Computed values

* Si(100)-(2×1), with one F on each dimer atom, one impact of a neutral 25 eV Xe atom, incident along the normal, on a line that passes 1.31 Å from Si 2.5 Å below the top and 0.63 Å from Si 3.9 Å below the top, slab at 0 K: r2SCAN+rVV10 on r2SCAN geometries (remark: not checked against measurements; a longer run might end differently; one trajectory, not a mean) lasting energy change (of the relaxed slab holding the Xe and whatever left it, at rest, over the untouched slab and the free projectile) 10.63 eV